According to a collision-limit estimate on PBE0-D3(BJ) with Lindemann falloff, the gas-phase reaction SiCl3OCH(CH3)2 → SiCl3OC(CH3)2 + H (remark: not checked against measurements) has an upper bound on the rate constant as log10(k/s⁻¹), 300 °C, 100 Pa N2 of -17.4. According to a collision-limit estimate on CCSD(T)//PBE0-D3(BJ) with Lindemann falloff, the gas-phase reaction Ni(Me-amd)2 → Ni(Me-amd) + Me-amd (Me-amd: N,N'-dimethylacetamidinate) (remark: not checked against measurements; the program warned about an electronic state) has an upper bound on the rate constant as log10(k/s⁻¹), 300 °C, 100 Pa N2 of -16.1. According to a collision-limit estimate on ωB97M(2)//PBE0-D3(BJ) with Lindemann falloff, the gas-phase reaction Rh(MeCp)(chd) → Rh(chd) + MeCp (chd: 1,3-cyclohexadiene) (remark: not checked against measurements; far from the other functionals; a structure keeps a stray imaginary mode) has an upper bound on the rate constant as log10(k/s⁻¹), 300 °C, 100 Pa N2 of -23.0. At the a collision-limit estimate on CCSD(T)//PBE0-D3(BJ) with Lindemann falloff level, the gas-phase reaction Al(CH3)Cl2 → Al(CH3)Cl + Cl (remark: not checked against measurements) shows an upper bound on the rate constant as log10(k/s⁻¹), 300 °C, 100 Pa N2 of -27.8. At the a collision-limit estimate on CCSD(T)//PBE0-D3(BJ) with Lindemann falloff level, the gas-phase reaction vtms → Si(CH3)3 + CH2CH (vtms: vinyltrimethylsilane, SiC5H12) (remark: not checked against measurements) shows an upper bound on the rate constant as log10(k/s⁻¹), 300 °C, 100 Pa N2 of -18.9. At the a collision-limit estimate on ωB97M(2)//PBE0-D3(BJ) with Lindemann falloff level, the gas-phase reaction HBr → Br + H (remark: not checked against measurements) shows an upper bound on the rate constant as log10(k/s⁻¹), 300 °C, 100 Pa N2 of -25.6. At the a collision-limit estimate on CCSD(T)//PBE0-D3(BJ) with Lindemann falloff level, the gas-phase reaction SiCl3OCH(CH2N(CH3)2)(CH3) → SiCl3OCH(CH2NCH3)(CH3) + CH3 (remark: not checked against measurements) shows an upper bound on the rate constant as log10(k/s⁻¹), 300 °C, 100 Pa N2 of -10.4. According to a collision-limit estimate on r²SCAN-D4//PBE0-D3(BJ) with Lindemann falloff, the gas-phase reaction Rh(EtCp)(chd) → Rh(chd) + EtCp (chd: 1,3-cyclohexadiene) (remark: not checked against measurements; a structure keeps a stray imaginary mode) has an upper bound on the rate constant as log10(k/s⁻¹), 300 °C, 100 Pa N2 of -18.4. According to a collision-limit estimate on ωB97M(2)//PBE0-D3(BJ) with Lindemann falloff, the gas-phase reaction AlCp → Al + Cp (remark: not checked against measurements) has an upper bound on the rate constant as log10(k/s⁻¹), 300 °C, 100 Pa N2 of -18.7. According to a collision-limit estimate on PBE0-D3(BJ) with Lindemann falloff, the gas-phase reaction Al(hfac)I2 → AlI2 + hfac (hfac: hexafluoroacetylacetonate) (remark: not checked against measurements) has an upper bound on the rate constant as log10(k/s⁻¹), 300 °C, 100 Pa N2 of -26.9. According to a collision-limit estimate on ωB97M-V//PBE0-D3(BJ) with Lindemann falloff, the gas-phase reaction Al(CH3O)I2 → Al(CH3O)I + I (remark: not checked against measurements) has an upper bound on the rate constant as log10(k/s⁻¹), 300 °C, 100 Pa N2 of -13.3. At the transition-state theory on ωB97M-V//PBE0-D3(BJ) with Lindemann falloff level, the gas-phase reaction Al(Me-amd)Cl2 → Al(CH3)Cl2 + CH3NCNCH3 (Me-amd: N,N'-dimethylacetamidinate) (remark: this method missed its lab check on main-group rates; the saddle lies below the separated products; a bond opens before this saddle, over an unknown barrier) shows an upper bound on the rate constant as log10(k/s⁻¹), 300 °C, 100 Pa N2 of -10.0.